DFT results

Formula  Symmetry  Method  Result
Pd$_{2}$BaSi$_{2}$  I4/mmm  r2SCAN meta-GGA  energy of formation -0.68 eV per atom
K$_{5}$SiP$_{3}$  P2$_{1}$/c  HSE06 hybrid DFT  least direct HSE06 gap's slope with the logarithm of the volume -5.05 eV
MoPtMgO$_{6}$  Pna2$_{1}$  r2SCAN meta-GGA  net moment 0.00 μB per atom
Pt$_{2}$Fe$_{3}$NaO$_{9}$  P6$_{3}$/mcm  r²SCAN+U  shear modulus 72 GPa; Young's modulus 192 GPa
Hg$_{3}$Tl$_{2}$PoTe$_{3}$  P-1  r²SCAN+rVV10  bulk modulus 25 GPa
Ti2MnZnAl4  P4/mmm  DFT (PBEsol)  largest atomic moment 1.62 μB; magnetisation 0.00 T; size of the spin polarisation at Fermi level 0.00 %; lead of parallel spins over the best other order -11 meV per magnetic atom
TaSnCu$_{2}$Te$_{5}$  P2/c  r²SCAN+rVV10  density 6.85 g/cm³; energy above competing phases 47 meV/atom; cohesive energy 3.87 eV/atom; states at Fermi level 0.18 per eV per atom
PmPb$_{3}$NaO$_{5}$  P2$_{1}$/m  r2SCAN meta-GGA  density 6.77 g/cm³; energy above competing phases 50 meV/atom